Computed values

compound; space group; case; functional; near-Fermi-level density of states (DOS, window half-width ≈ 0.4 eV) [states/eV per atom]; electron spin polarization in an energy window around EF [%]; highest spin moment of any atom [μB]
monoclinic HfS4V; C2/m, no. 12; spins ferromagnetic; SCAN; 0.353; 81.82; 1.200